Computed values

Na2AgCr2O8 (space group P-1) | HSE06 | highest magnetic moment on any atom: 0.48 μB | magnetisation μ0M: 0.00 T | magnetic energy difference ΔE = E_other − EFM (lowest-energy other order): -17 meV per magnetic atom
NiPd₂O₅ (space group Cc) | r²SCAN+U | highest magnetic moment on any atom: 1.61 μB | magnetisation μ0M: 0.00 T | absolute DOS spin polarization at EF: 0.00 % | magnetic energy difference ΔE = E_other − EFM (lowest-energy other order): -10 meV per magnetic atom
GdAlO₂ (space group P3̄) | r2SCAN (remark: the magnetic order is undecided) | highest magnetic moment on any atom: 7.22 μB | magnetisation μ0M: 0.18 T | absolute DOS spin polarization at EF: 1 % | magnetic energy difference ΔE = E_other − EFM (lowest-energy other order): -5 meV per magnetic atom
Fe2O3 (space group P-6m2) | HSE06 | highest magnetic moment on any atom: 3.67 μB | magnetisation μ0M: 0.00 T | magnetic energy difference ΔE = E_other − EFM (lowest-energy other order): -353 meV per magnetic atom; vs experiment: Fe2O3 (α, corundum, R-3c): ordered moment 5 μB (for Fe); Fe2O3 (γ): saturation magnetisation 0.478 T (298 K)